{"formula": "ordered YP₀.₇₅Sb₀.₂₅", "sg": "Cmmm", "xc": "HSE06 hybrid DFT", "Debye temperature Θ_D from the average sound velocity [K]": 387.8}
{"formula": "MnZn3Se4", "sg": "P-42m", "xc": "MACE-MPA-0 (machine-learned potential)", "Debye temperature Θ_D from the average sound velocity [K]": 237.0}
{"formula": "CaSrF2", "sg": "R-3m", "xc": "DFT-LDA", "Debye temperature Θ_D from the average sound velocity [K]": 318.1}
{"formula": "AlCs₂F₅", "sg": "P4/mmm", "xc": "DFT (PBEsol)", "Debye temperature Θ_D from the average sound velocity [K]": 240.7}
{"formula": "Fe8Co3Ni", "sg": "C2/m", "xc": "SevenNet-l3i5 (machine-learned potential)", "Debye temperature Θ_D from the average sound velocity [K]": 470.8}
{"formula": "La₃P₂S", "sg": "Immm", "xc": "DFT (PBEsol)", "Debye temperature Θ_D from the average sound velocity [K]": 329.4}
{"formula": "NbCu", "sg": "P4/mmm", "xc": "DFT (PBEsol)", "Debye temperature Θ_D from the average sound velocity [K]": 354.1}
{"formula": "Al₃CuAs₂Se₂", "sg": "P-4m2", "xc": "DFT (PBEsol)", "Debye temperature Θ_D from the average sound velocity [K]": 332.5}
{"formula": "ordered Zn₀.₅Hg₀.₅Se₀.₂₅Te₀.₇₅", "sg": "Pmm2", "xc": "N12", "Debye temperature Θ_D from the average sound velocity [K]": 175.8}
{"formula": "wurtzite BAs", "sg": "P6₃mc", "measured": "BAs (zincblende, F-43m): Debye temperature = 800 K", "xc": "PET-OMAD-S (machine-learned potential)", "Debye temperature Θ_D from the average sound velocity [K]": 621.4}
{"formula": "ordered Sr₂Si₀.₅Ge₀.₅O₄", "sg": "F222", "xc": "SevenNet-0 (machine-learned potential)", "Debye temperature Θ_D from the average sound velocity [K]": 352.3}
{"formula": "ZnHgCd₄S₆", "sg": "P3m1", "xc": "DFT (PBEsol)", "Debye temperature Θ_D from the average sound velocity [K]": 217.1}